DFT results

Rb5(HF2)F4·2H2O (Pccn, no. 56); r²SCAN; distance to the next valence band 0.00 eV
ZrSnCl6 (R-3, no. 148); r2SCAN+rVV10; nearest neighbours (Zr–Cl) 2.47 Å; nearest neighbours (Sn–Cl) 2.83 Å